At the r²SCAN level, AlGa4InO12Sc2 (C2, No. 5) (remark: doubtful) shows a hole eff. mass (directional harmonic avg.) of 2.386 m_0.
At the r2SCAN+rVV10 level, the IrLiMnO6 (11-20) surface (P312, No. 149) (d_slab = 7.5 Å) (remark: doubtful) shows a CBM depth below vacuum of 6.63 eV.
According to GGA-PBEsol, the (010) surface of SrSbO2Cl (P21/m) (12.5 Å film) has an ionisation energy of 5.28 eV.
According to MACE-MPA-0 (machine-learned potential), KO2Sc (P6_3/mmc, No. 194) has an average volume per atom of 14.2 Å³/atom.
According to WC, a neutral As antisite on the Sb site in As2Ga3Sb (P-4m2, No. 115) (24-atom cell, chemical potentials of the pure elements) (remark: doubtful: it includes the strain energy of another functional's geometry) has an E_f of -0.54 eV.
According to r2SCAN+D4, the MgNaSb (100) surface (P4/nmm, No. 129) (d_slab = 11.5 Å) has a CBM depth below vacuum of 3.02 eV.
According to BEEF-vdW, a Zr substitutional on Ti in S3Ti (P2_1/m, No. 11) (substituted fraction x = 1/8) has a substitutional energy of -0.94 eV.
At the GGA-PBEsol level, the (110) surface of W6Mo (C2/m) (8.7 Å film) shows a surface energy per unit area of 3.80 J/m².
According to GGA-PBEsol, a Cu substitutional on Zn (next to 2 Zn) in GaSr3Zn3 (P-1, No. 2) (substituted fraction x = 1/12) has a N(E) within ~0.4 eV of E_F of 0.685 states/eV per atom.
At the GGA-PBEsol level, Bi substituting for Te in MgY2Te4 (I41/amd) (1 in 16) shows a lattice parameter along the a axis of 8.741 angstrom, a c-axis lattice parameter of 12.53 angstrom, an average distance from the dopant site to its 4 nearest neighbors of 3.044 angstrom and an atomic volume change ΔΩ/Ω_0 of 0.195 %.
At the GGA-PBEsol level, LaPd2Sc (P4/mmm, No. 123) shows a wavenumber of the lowest-lying optical phonon at the Brillouin zone centre (negative if imaginary) of 66.10 cm^-1.
At the GGA-PBEsol level, the Ge4LaSr (100) surface (I-4m2, No. 119) (d_slab = 6.7 Å) shows a N(E) within ~0.2 eV of E_F of 0.510 states/eV per atom.
At the r2SCAN+SOC level, the Ag2Al (001) surface (C2/c, No. 15) (d_slab = 6.9 Å) shows a work function of 4.66 eV.
According to HSE, the ordered Hf0.5Ti0.5Ag (110) surface (P4mm, No. 99) (d_slab = 4.7 Å) has a N(E) within ~0.2 eV of E_F of 0.811 states/eV per atom.
At the BEEF-vdW level, Co2FeNi (P4mm, No. 99) shows a total magnetic moment per atom of 1.60 μ_B/atom.
According to GGA-PBEsol, Cu2HgSe2SiTe2 (Fmm2, No. 42) (remark: without LO-TO splitting) has a highest-frequency Γ mode without LO–TO splitting of 372 cm^-1.
At the r2SCAN+D3(BJ) level, CuTi3Zn2 (P4/mmm, No. 123) shows an average volume per atom of 14.5 Å³/atom.
At the r2SCAN+SOC level, the (110) surface of ScAgZn2 (F-43m) (9.0 Å film) shows a N(E) within ~0.2 eV of E_F of 0.464 states/eV per atom.
According to HSE06+D3(BJ), Ga3BiSb2Se6Te3 (P31m) (remark: doubtful: it includes the strain energy of another functional's geometry) has a ΔH_f of -0.34 eV/atom.
According to GGA-PBEsol, CuMgScZn (F-43m, No. 216) (remark: without LO-TO splitting) has a highest-frequency Γ mode without LO–TO splitting of 267 cm^-1.
At the WC level, the Bi2CTi6 (101) surface (I4/mmm, No. 139) (d_slab = 19.4 Å) (remark: doubtful: it includes the strain energy of another functional's geometry) shows a surface energy per unit area of 1.34 J/m².
According to HSE, the AlAu3Pd (110) surface (C2/m, No. 12) (d_slab = 11.4 Å) has a N(E) within ~0.2 eV of E_F of 0.245 states/eV per atom.
According to r²SCAN, AgFPbSe (P4/nmm, No. 129) has an average volume per atom of 20.3 Å³/atom.
According to r²SCAN, SnGe2SiSeS7 (P1) has a transverse wave speed c_T in a polycrystalline solid of 2.113 km/s and a Debye temperature from elastic constants of 236.9 K.